monoclinic Sc₄GeSbTe₂ in P2/m / r²SCAN / elastic constant (C44) 54.5 GPa / elastic constant (C55) 52.3 GPa / elastic constant (C66) 44.9 GPa / elastic constant (C15) -13.1 GPa / elastic constant (C25) 14.4 GPa / elastic constant (C35) 0.2 GPa
triclinic C₁₃H₁₈BrNO₂ in P1̄ / r²SCAN+rVV10 / elastic constant (C45) 3.1 GPa / elastic constant (C46) -0.6 GPa / elastic constant (C56) 0.1 GPa
tetragonal Sc₄MgAg in P4/mmm / r²SCAN / elastic constant (C11) 105 GPa / elastic constant (C12) 28.6 GPa / elastic constant (C13) 51.7 GPa / elastic constant (C33) 67.2 GPa / elastic constant (C44) 53.4 GPa / elastic constant (C66) 30.7 GPa
monoclinic Cs(H₃PO₄)(H₂PO₄) in P2₁/c / r²SCAN / elastic constant (C46) 0.6 GPa
ZrVO4F in C2/m / r²SCAN / elastic constant (C46) 6.1 GPa
ZrCuSn2 in P4/nmm / r²SCAN / elastic constant (C11) 161 GPa / elastic constant (C12) 75.3 GPa / elastic constant (C13) 74.8 GPa / elastic constant (C33) 139 GPa / elastic constant (C44) 46.2 GPa / elastic constant (C66) 67.8 GPa
triclinic K₃GeO₃(NH₂) in P1̄ / r²SCAN / elastic constant (C45) 3.5 GPa / elastic constant (C46) -2.2 GPa / elastic constant (C56) -5.4 GPa
La3Pd2CuIn3 in P-62m / r²SCAN / elastic constant (C11) 103 GPa / elastic constant (C12) 40.9 GPa / elastic constant (C13) 77.3 GPa / elastic constant (C33) 95.8 GPa / elastic constant (C44) 42.7 GPa
triclinic C₄H₅AgN₄S₂ in P1̄ / r²SCAN+rVV10 / elastic constant (C24) 4.8 GPa / elastic constant (C25) -3.7 GPa / elastic constant (C26) 0.3 GPa / elastic constant (C34) -4.0 GPa / elastic constant (C35) 0.5 GPa / elastic constant (C36) -1.4 GPa
monoclinic BaTe₂F₁₀ in C2/c / r²SCAN+rVV10 / elastic constant (C46) 4.9 GPa
ThP2 in Pnma / r²SCAN / elastic constant (C11) 160 GPa / elastic constant (C12) 61.8 GPa / elastic constant (C13) 88.4 GPa / elastic constant (C22) 176 GPa / elastic constant (C23) 60.3 GPa / elastic constant (C33) 176 GPa
tetragonal In₂TeSe in P4mm / r²SCAN+rVV10 / elastic constant (C11) 85.2 GPa / elastic constant (C12) 48.3 GPa / elastic constant (C13) 34.7 GPa / elastic constant (C33) 35.8 GPa / elastic constant (C44) 11.8 GPa / elastic constant (C66) 28.9 GPa
monoclinic SrMnOSe in P2₁/m / r²SCAN / elastic constant (C46) 1.5 GPa
monoclinic LiErO₂ / r²SCAN / elastic constant (C44) 63.2 GPa / elastic constant (C55) 63.7 GPa / elastic constant (C66) 56.4 GPa / elastic constant (C15) 43.1 GPa / elastic constant (C25) 2.0 GPa / elastic constant (C35) 29.2 GPa
orthorhombic Mo₃Rh₂Ir₃ in Immm / r²SCAN / elastic constant (C44) 232 GPa / elastic constant (C55) 195 GPa / elastic constant (C66) 220 GPa
cubic Na₃Li₃Al₂F₁₂ in Ia3̄d / r²SCAN / elastic constant (C11) 94.7 GPa / elastic constant (C12) 32.0 GPa / elastic constant (C44) 29.7 GPa
C8H8NO9Pr in P-1 / r²SCAN+rVV10 / elastic constant (C44) 12.7 GPa / elastic constant (C55) 12.6 GPa / elastic constant (C66) 25.2 GPa / elastic constant (C14) 5.9 GPa / elastic constant (C15) 4.7 GPa / elastic constant (C16) 2.4 GPa
tetragonal CaHf₄Rh₅ in P4/mmm / r²SCAN / elastic constant (C11) 175 GPa / elastic constant (C12) 111 GPa / elastic constant (C13) 90.4 GPa / elastic constant (C33) 213 GPa / elastic constant (C44) 43.7 GPa / elastic constant (C66) 60.0 GPa
TmPd2Si in Pnma / r²SCAN / elastic constant (C44) 48.6 GPa / elastic constant (C55) 66.3 GPa / elastic constant (C66) 58.9 GPa
BaVO2(PO4) in P21/c / r²SCAN / elastic constant (C46) 6.4 GPa
ilmenite-type ZnSiO3 in R-3 / r²SCAN / elastic constant (C11) 456 GPa / elastic constant (C12) 170 GPa / elastic constant (C13) 99.6 GPa / elastic constant (C33) 328 GPa / elastic constant (C44) 32.9 GPa / elastic constant (C14) 23.6 GPa
MnPt5Ga in P4/mmm / r²SCAN / elastic constant (C11) 285 GPa / elastic constant (C12) 181 GPa / elastic constant (C13) 157 GPa / elastic constant (C33) 229 GPa / elastic constant (C44) 90.0 GPa / elastic constant (C66) 121 GPa
orthorhombic calcium pyroselenite in Pbcn / r²SCAN / elastic constant (C11) 67.7 GPa / elastic constant (C12) 26.7 GPa / elastic constant (C13) 44.8 GPa / elastic constant (C22) 76.7 GPa / elastic constant (C23) 28.8 GPa / elastic constant (C33) 61.1 GPa
monoclinic CoFeS₄ in P2/m / r²SCAN / elastic constant (C46) 11.7 GPa